Calculations on a Ga atom (bonded to 4 O; 3.81 Å from the defect) at an O vacancy holding one H (charge +1; as H on metal; the missing O was bonded to 2 In and 2 Zn; nearest metals Zn at 1.7 Å, Zn at 2.0 Å, In at 2.1 Å, In at 3.0 Å and In at 3.5 Å) in amorphous InGaZnO4 quenched at 270 K/ps with r2SCAN meta-GGA (remark: not checked against measurements; a learned potential made the glass; without the cell's charged background, about 0.2 eV higher per unit of positive charge; with the core hole its sign may differ) yield an initial-state Ga 1s core-level shift (CLS) from the mean Ga binding energy in the defect-free film of 0.03 eV and a Ga 1s binding energy shift without final-state effects, relative to the same atom in the absence of the defect of -0.24 eV.